compound; system; functional; remark; result
the reaction NH2* + O* → NH* + OH* on Mo(110); -; harmonic transition-state theory on rev-vdW-DF2; this method missed its lab check on barriers; "log10 of the forward rate constant in s⁻¹ (200 °C, per site at unit coverages) 3.7; log10 of the forward rate constant in s⁻¹ (300 °C, per site at unit coverages) 5.3; log10 of the forward rate constant in s⁻¹ (400 °C, per site at unit coverages) 6.4; log10 of the backward rate constant in s⁻¹ (300 °C, per site at unit coverages) 6.7"
the reaction P2* → 2 P* on Al-terminated Al3Ta(110); -; harmonic transition-state theory on RPBE//rev-vdW-DF2; the barrier may be too low, as DFT didn't follow the whole path; "log10 of the forward rate constant in s⁻¹ (200 °C) 0.3; log10 of the forward rate constant in s⁻¹ (300 °C) 2.5; log10 of the forward rate constant in s⁻¹ (400 °C) 4.1; log10 of the backward rate constant in s⁻¹ (300 °C, per site at unit coverages) 4.3"
SiH4* + Cl* → SiH3* + HCl* on the Si-terminated C49-TiSi2(021) surface (lattice parameters a < c < b); -; harmonic transition-state theory on r²SCAN+rVV10//rev-vdW-DF2; "the same calculation in rev-vdW-DF2 missed its lab check on barriers; DFT didn't follow the whole path"; "log10 of the forward rate constant in s⁻¹ (200 °C, per site at unit coverages) 2.9; log10 of the forward rate constant in s⁻¹ (300 °C, per site at unit coverages) 4.6; log10 of the forward rate constant in s⁻¹ (400 °C, per site at unit coverages) 5.8; log10 of the backward rate constant in s⁻¹ (300 °C, per site at unit coverages) 8.4"
decomposition of surface-bound cyclopentadienyl into an adsorbed CCHCHCHCH ring and one hydrogen adatom on the silicon-terminated (111) face of NiSi2; -; harmonic transition-state theory on RPBE//rev-vdW-DF2; -; "log10 of the forward rate constant in s⁻¹ (200 °C) -2.4; log10 of the forward rate constant in s⁻¹ (300 °C) 0.1; log10 of the forward rate constant in s⁻¹ (400 °C) 1.9; log10 of the backward rate constant in s⁻¹ (300 °C, per site at unit coverages) 2.5"
reaction Ru(cymene)(chd)* → Ru(cyclo[C(C(CH3)2)CHCHC(CH3)CHCH])(chd)* + H* on Ru(10-11); chd: 1,3-cyclohexadiene, cymene: p-cymene; harmonic transition-state theory on rev-vdW-DF2; this method missed its lab check on barriers; "log10 of the forward rate constant in s⁻¹ (200 °C) 11.0; log10 of the forward rate constant in s⁻¹ (300 °C) 11.4; log10 of the forward rate constant in s⁻¹ (400 °C) 11.6; log10 of the backward rate constant in s⁻¹ (300 °C, per site at unit coverages) -16.4; log10 of the reaction probability per collision from the gas (300 °C) 0.0"
breakdown of CHNH2 already adsorbed on iridium (111) into NH2* and CH*; -; harmonic transition-state theory on RPBE//rev-vdW-DF2; -; "log10 of the forward rate constant in s⁻¹ (200 °C) 3.6; log10 of the forward rate constant in s⁻¹ (300 °C) 5.4; log10 of the forward rate constant in s⁻¹ (400 °C) 6.7; log10 of the backward rate constant in s⁻¹ (300 °C, per site at unit coverages) 2.5"
elementary step MoO2Cl2* + SiH3* → MoO2Cl* + SiH3Cl* on Si-terminated tetragonal MoSi2(112); -; harmonic transition-state theory on r²SCAN+rVV10//rev-vdW-DF2; "the same calculation in rev-vdW-DF2 missed its lab check on barriers; only an estimate, as no saddle converged"; "log10 of the forward rate constant in s⁻¹ (200 °C, per site at unit coverages) -24.2; log10 of the forward rate constant in s⁻¹ (300 °C, per site at unit coverages) -17.6; log10 of the forward rate constant in s⁻¹ (400 °C, per site at unit coverages) -13.0"
the reaction CH3N(CH3)CH2CN(CH3)CH3* → CH3N(CH2)CH2CN(CH3)CH3* + H* on Co(0001); -; harmonic transition-state theory on optB88-vdW//rev-vdW-DF2; the same calculation in rev-vdW-DF2 missed its lab check on barriers; "log10 of the forward rate constant in s⁻¹ (200 °C) 5.2; log10 of the forward rate constant in s⁻¹ (300 °C) 6.5; log10 of the forward rate constant in s⁻¹ (400 °C) 7.4; log10 of the backward rate constant in s⁻¹ (300 °C, per site at unit coverages) 5.8"